compound, space group, system, expt., functional, remark, result
low quartz (silicon dioxide), -, "(0001)-oriented surface, 7.3 Å thick film", SiO2 (amorphous): ionisation energy = 9.4 eV, GGA-PBEsol, -, valence band maximum below the vacuum level 8.51 eV
Fe2GaAs, P21, "(100) surface, 13.6 Å film", -, LDA, doubtful, specific surface energy 2.38 J/m2
Al2B3N5, "Cm, #8", "neutral vacant Al site (site 2 of 2), 30-atom supercell, referenced to the pure elements", -, r2SCAN+rVV10, doubtful: it includes the strain energy of another functional's geometry, E_form 7.40 eV
ordered In0.5Al0.5N(11-20), "P3m1, #156", 5.0 Å thick film, -, PBE+D3, doubtful: it includes the strain energy of another functional's geometry, specific surface energy 1.73 J/m2
AsIn3P2, "P3m1, #156", "neutral As-on-In antisite defect (next to 3 As and 1 P), 24-atom supercell, referenced to the pure elements", -, PET-OMat-S (machine-learned potential), -, E_form 1.38 eV
zinc-blende cadmium(II) telluride(110), -, 6.9 Å thick film, -, GGA-PBEsol, -, specific surface energy 0.29 J/m2
Ge2Mn6Si4Y, "P6/mmm, #191", -, -, GGA-PBEsol, -, DOS near EF (about ±0.4 eV) 0.619 states/eV per atom; spin polarisation near the Fermi level 12.00 %; maximum atom-resolved spin moment 1.862 μB
Mo (molybdenum), -, "slab cut parallel to the (110) plane, roughly 9 Å in thickness, outermost Mo sites occupied by W", -, GGA-PBE, -, calculated band gap 0.00 eV